Computed values

When an O atom (bonded to 1 Ga and 3 Zn; 3.60 Å from the defect) at interstitial H (charge +1; as a hydroxyl; nearest metals Zn at 2.4 Å, Zn at 2.5 Å, Zn at 2.7 Å, Ga at 2.9 Å and In at 2.9 Å) in non-crystalline In–Ga–Zn oxide with [In]:[Ga]:[Zn] = 1:3:6 is calculated with DFT-r2SCAN (remark: such values missed their lab check; a learned potential made the glass), the C_Q (e²qQ/h) of ¹⁷O is 2.02 MHz and the quadrupole asymmetry parameter η is 0.63.

When W-site Ir in amorphous W36Si14N50 (mean over sites) is calculated with RPBE on r2SCAN geometries (remark: not checked against measurements; a learned potential made the glass; some hops don't start from their lowest state; only 2 sites gave a value; sites were chosen for an easy hop of the host's atom), the binding energy to a neighboring W vacancy (positive = attractive) is -0.17 eV.